Simulation summary

When the gas-phase reaction Ga(OtBu) → Ga(OH) + Me2C=CH2 is calculated with transition-state theory on CCSD(T)//PBE0-D3(BJ) (remark: not checked against measurements), the log10 k_uni (s⁻¹) in the high-pressure limit at 200 °C is -15.6, the log10 k_uni (s⁻¹) in the high-pressure limit at 300 °C is -10.5 and the log10 k_uni (s⁻¹) in the high-pressure limit at 400 °C is -6.9.

When MgAlSi (space group Pnma) is calculated with r²SCAN + Boltzmann transport (remark: this method missed its lab check), the ρa(373 K), phonon-limited is 46.4 micro-ohm cm, the b-axis phonon-limited resistivity at 373 K is 10.6 micro-ohm cm, the phonon-limited electrical resistivity along c at 373 K is 13.9 micro-ohm cm and the phonon-limited electrical resistivity at 373 K, averaged over directions is 16.0 micro-ohm cm.

We ran rev-vdW-DF2//r²SCAN+rVV10 on the reaction [C5H7O2]* + Hf(OiPr)4 → OiPr* + [C5H7O2]Hf(OiPr)3 (Hf(OiPr)4 = tetraisopropoxohafnium) at a full inhibitor layer of acetylacetone (enol) (bound by Hacac + NH2* → C5H7O2* + NH3; 3.4 per nm²) on a-Si₃N₄ with 4.3 NH₂/nm² and 4.3 NH/nm² (cell footprint 1.16 nm²) (remark: not checked against measurements; from a constrained structure, not a true saddle; its edge-sharing tetrahedra may be unusually reactive; one patch of a glass that a learned potential made; the slab has a lower form) and found that its ETS relative to the separated reactants is 4.54 eV.

We ran harmonic transition-state theory on rev-vdW-DF2 on CH₃N(CH₂)CHC(CH₂)O* → CH₂N(CH₂)CHC(CH₂)O* + H* on Cu(111) (remark: this method missed its lab check on barriers) and found that its log10 of the rate constant of the forward reaction in s⁻¹ at 200 °C is 3.0, its log10 of the rate constant of the forward reaction in s⁻¹ at 300 °C is 4.6, its log10 of the rate constant of the forward reaction in s⁻¹ at 400 °C is 5.8 and its log10 of the reverse rate coefficient in s⁻¹ per surface site at 300 °C, for unit coverages of the reacting species is 9.5.

We ran rev-vdW-DF2 on an adlayer of acac on Ru/Si-terminated CsCl-type RuSi(110) (0.97 nm² cell, acac: acetylacetonate) (remark: not checked against measurements) and found that its adsorbate formation energy, averaged over all adsorbates at 1.0/nm², with respect to CH₄(g), H₂O(g) and H₂(g) is 4.53 eV, its adsorbate formation energy, averaged over all adsorbates at 2.1/nm², with respect to CH₄(g), H₂O(g) and H₂(g) is 4.40 eV, its adsorbate formation energy, averaged over all adsorbates at 3.1/nm², with respect to CH₄(g), H₂O(g) and H₂(g) is 4.73 eV, its adsorbate formation energy, averaged over all adsorbates at 4.1/nm², with respect to CH₄(g), H₂O(g) and H₂(g) is 4.95 eV and its adsorbate formation energy, averaged over all adsorbates at 5.1/nm², with respect to CH₄(g), H₂O(g) and H₂(g) is 5.38 eV.

When the gas-phase reaction PH2(nPr) → PH3 + propene is calculated with CCSD(T)//PBE0-D3(BJ) (remark: not checked against measurements), the ΔH(298 K) of reaction is 86.9 kJ/mol.

We ran B2GP-PLYP-D3(BJ)//ωB97X-D3(BJ) on the gas-phase ion-pair formation e⁻ + (COF)2 → FCO⁺ + FCO⁻ (much stretched) + e⁻ (parent molecule: oxalyl fluoride) (remark: not checked against measurements) and found that its thermodynamic threshold energy at 0 K is 10.58 eV.

We ran r²SCAN+rVV10//rev-vdW-DF2 on Ru(10-15) with an adsorbed Me-amd layer (1.35 nm² cell, Me-amd: N,N'-dimethylacetamidinate) (remark: not checked against measurements; at best metastable in rev-vdW-DF2; a forced packing, past saturation) and found that its adsorbate formation energy, averaged over all adsorbates at 5.9/nm², with respect to CH₄(g), NH₃(g) and H₂(g) is 5.46 eV.

We ran PBEsol ΔSCF on r²SCAN geometries on Cl on O's site next to interstitial O in α-Al2O3 (space group R-3c) (charge -1, atom: O with 4 Al at 1.86 to 1.92 Å and 3 O at 2.13 to 2.26 Å, part of the defect) (remark: such values missed their lab check) and found that its ΔEB(O 1s) relative to the perfect crystal is -1.70 eV.

We ran transition-state theory with Eckart tunneling on ωB97M-V//ωB97X-D3(BJ) on the gas-phase reaction HfCp2Cl2 + Si(OH)2(OSiH3)2 → Hf(OSi(OH)(OSiH3)2)CpCl2 + CpH (second reactant: a molecular model of a geminal silanol; surface modeled: silica) (remark: not checked against measurements) and found that its base-10 logarithm of the high-pressure-limit probability of reaction per collision at 100 °C is -13.4, its base-10 logarithm of the high-pressure-limit probability of reaction per collision at 200 °C is -12.4, its base-10 logarithm of the high-pressure-limit probability of reaction per collision at 300 °C is -11.7 and its base-10 logarithm of the high-pressure-limit probability of reaction per collision at 400 °C is -11.1.

We ran harmonic transition-state theory on rev-vdW-DF2 on AlHI_ads → AlH_ads + I_ads on aluminum-terminated Al₃Ta(110) (remark: this method missed its lab check on barriers) and found that its log10 of the rate constant of the forward reaction in s⁻¹ at 200 °C is 8.7, its log10 of the rate constant of the forward reaction in s⁻¹ at 300 °C is 9.4, its log10 of the rate constant of the forward reaction in s⁻¹ at 400 °C is 9.8 and its log10 of the reverse rate coefficient in s⁻¹ per surface site at 300 °C, for unit coverages of the reacting species is 11.8.

We ran transition-state theory on optB88-vdW//r²SCAN+rVV10 on the reaction O-H* + Ru(tmm)(CO)3 → O-Ru(CO)3(tmm·H)* (Ru(tmm)(CO)3 = tricarbonyl(trimethylenemethane)ruthenium) at a full inhibitor layer of butanethiol (bound by BuSH + OH* → C4H9S* + H2O; 3.8 per nm²), less one molecule per cell, on disordered RuO₂ layer on Ru(0001), with 3.8 OH per nm² (a model of ruthenium's native oxide) (1.57 nm² supercell, gas pressure 10 Pa) (remark: not checked against measurements; a higher saddle may lie on the way; an unconfirmed saddle; its electronic state is in doubt; one patch of a glass that a learned potential made; the reference layer relaxed to a lower form; with estimated vibrations) and found that its log10 of the rate constant from the adsorbed state in s⁻¹ at 250 °C is -4.9.

We ran r²SCAN+rVV10 on an unsupported (001) slab of rutile SnO₂ (space group P42/mnm) containing 8 cation layers (pristine surface) (remark: not checked against measurements) and found that its in-plane surface stress τ in the direction of the 4.75 Å cell vector (positive in tension) is 2.65 N/m, its surface stress in the in-plane direction orthogonal to the 4.75 Å edge of the surface cell (positive values tensile) is 2.65 N/m and its absolute shear surface stress along the 4.75 Å lattice vector is 0.00 N/m.

When a Ga atom (bonded to 4 O; 2.81 Å from the defect) at an O vacancy holding one H (charge -1; as H on metal; the missing O was bonded to 2 Ga and 1 Zn; nearest metals In at 2.0 Å, In at 2.1 Å, In at 2.4 Å, Ga at 2.8 Å and Ga at 3.5 Å) in InGaZnO₄ (amorphous) is calculated with r2SCAN (remark: not checked against measurements; a learned potential made the glass; it may ionize in a larger cell; metals trap two of the electrons, and in HSE06 such forms are almost never as stable as charge +1; without the cell's charged background, about 0.2 eV higher per unit of positive charge; with the core hole its sign may differ), the initial-state ΔBE(Ga 1s) vs. the Ga mean in the defect-free film is -0.29 eV and the Ga 1s BE shift (initial state only, same atom, defective minus pristine) is -0.46 eV.

When H atom transfer from adsorbed CH₃CH(CH₃)CH₃ to the Al-terminated θ-CuAl₂(001) surface, leaving CH₃CH(CH₂)CH₃* is calculated with optB88-vdW//rev-vdW-DF2 (remark: not checked against measurements), the ΔE of reaction with adsorbates at infinite separation is 0.26 eV.

We ran HSE06-D3(BJ) on r²SCAN+rVV10 geometries on a single P atom on freestanding pristine 1L h-BN (remark: r2SCAN+rVV10 missed the one such barrier measured; bonds of the sheet break open; the guest pulls one of the sheet's atoms from its place; the atom probably desorbs more easily than it passes; assumes that the spin changes freely; partly strain, at r2SCAN+rVV10's lattice constant) and found that its penetration barrier through the sheet from the landing site is 5.95 eV.